DFT results

hybrid DFT (HSE06) gives PtHfS<sub>4</sub> [P2/m, monoclinic] a calculated minimum direct energy gap of 1.838 eV.
GW (G0W0 from PBEsol) gives SnZrHfGeO<sub>8</sub> [Pm, monoclinic] (uniaxial [001] strain of -0.5%) a calculated minimum direct energy gap of 3.824 eV.
PET-OMAD-S+D3(BJ) (machine-learned potential) gives Sb<sub>3</sub>InS<sub>3</sub>Se<sub>3</sub> [R3m, rhombohedral] (remark: without LO-TO splitting) a maximum zone-center phonon frequency (no LO-TO splitting) of 275 cm^-1.
DFT (PBE) predicts that Al<sub>2</sub>PAs [P-4m2, tetragonal] (biaxially strained by +2.4% in the (001) plane) has an average volume per atom of 22.7 Å³ per atom.
optB88-vdW predicts that Au<sub>2</sub>InAlSb<sub>4</sub> [P222, orthorhombic] has an average volume per atom of 25.5 Å³ per atom.
DFT (PBEsol) gives Al<sub>2</sub>NP [P3m1, trigonal] an average volume per atom of 15.0 Å³ per atom.
DFT (PBE) predicts that Cr<sub>3</sub>ZrN<sub>4</sub> [Cmmm, orthorhombic] has a net magnetic moment μ of 1.02 Bohr magnetons per atom.
DFT (PBE) predicts that Zn<sub>3</sub>Mg<sub>2</sub>O<sub>5</sub> [R3m, rhombohedral] (at p = 4 GPa) has a m<sub>h</sub>* (harmonic average over directions) of 0.835 m₀.
DFT (r2SCAN) gives TiWO<sub>4</sub> [I-4m2, tetragonal] (+3% (001) biaxial strain, out-of-plane dimension fixed) a DOS within ~0.2 eV of E<sub>F</sub> of 0.433 states/eV per atom, a strain energy of 39.54 meV/atom and a mean in-plane normal stress in the tension-positive convention of 17.79 GPa.
mBJ predicts that anatase-type tin(IV) oxide has a calculated minimum direct energy gap of 3.482 eV. As measured, SnO2 (tetragonal, P42/mnm) has a band gap of 3.6 eV.
PET-OMat-S (machine-learned potential) predicts that Al<sub>3</sub>Ga<sub>3</sub>In<sub>2</sub>N<sub>8</sub> [Pm, monoclinic] (-3% (001) biaxial strain, out-of-plane dimension fixed) has a strain energy of 28.66 meV/atom and a mean in-plane normal stress in the tension-positive convention of -13.24 GPa.
PBE+SOC gives Sn<sub>5</sub>C<sub>3</sub> [P-43m, cubic] a DOS within ~0.2 eV of E<sub>F</sub> of 0.228 states/eV per atom.
optB88-vdW gives PbGe<sub>4</sub>Se<sub>3</sub>Te<sub>2</sub> [R3m, rhombohedral] (biaxially strained by +2.4% in the (0001) plane) a conduction-band effective mass of 0.24 m₀.
DFT (PBEsol) predicts that SnSiGe<sub>2</sub> [P3m1, trigonal] (biaxially strained by +1.5% in the (0001) plane) has an out-of-plane strain ε<sub>⊥</sub> for the (0001) orientation of -0.470 %.
DFT (PBEsol) gives GaFe<sub>2</sub>P [P2<sub>1</sub>, monoclinic] an average volume per atom of 11.5 Å³ per atom.
SCAN predicts that D019 SnMg<sub>3</sub> has a DOS within ~0.2 eV of E<sub>F</sub> of 0.430 states/eV per atom.
DFT (PBEsol) gives zinc monoxide (uniaxial [11-20] strain of -0.75%) a strain energy of 0.215 meV/atom and an applied uniaxial stress (σ > 0 for tension) of -0.859 GPa.
MACE-MPA-0 (machine-learned potential) gives ZnHgPb<sub>6</sub>Se<sub>8</sub> [P2/m, monoclinic] (biaxially strained by -1.2% in the (001) plane) an average volume per atom of 29.7 Å³ per atom.
DFT (PBEsol) predicts that TaNb3CN3 [Pmm2] has an average volume per atom of 10.8 Å³ per atom.
DFT (PBEsol) gives Mn<sub>6</sub>O [P-31m, trigonal] (uniaxial [0001] strain of +0.5%) a DOS within ~0.2 eV of E<sub>F</sub> of 1.161 states/eV per atom, a strain energy of 0.273 meV/atom and an applied uniaxial stress (σ > 0 for tension) of 1.566 GPa.
PBE+D3 gives GaAuTe<sub>2</sub> [R-3m, rhombohedral] a ΔH<sub>f</sub> of -0.15 eV/atom.
DFT (r2SCAN) predicts that B<sub>2</sub>AsSb [P3m1, trigonal] has a calculated minimum direct energy gap of 1.279 eV.
DFT (PBE) predicts that GeSiO<sub>4</sub> [Cmmm, orthorhombic] (biaxially strained by -1.5% in the (001) plane) has a calculated minimum direct energy gap of 2.788 eV.
DFT (r2SCAN) gives Zn3InScO6 [R3m] (on the lattice of Zn3InAlO6) a calculated bandgap of 1.90 eV.